Calculated properties

## amorphous HfO2 with 6.7 OH per nm², reaction O-H* + SiH3Cl → O-SiH3* + HCl, 1.19 nm² cell
rev-vdW-DF2//r2SCAN+rVV10 results
remark: not checked against measurements; one patch of a glass that a learned potential made
energy of the separated products relative to the separated reactants, with surface annealing: -0.27 eV